Calculated properties

We ran GGA-PBEsol on Mg4Mn4Si3Ge (I4mm) (+1.5% uniaxial strain along [110], other dimensions held) (remark: not the ground state) and found that its calculated bandgap energy is 0.0 eV.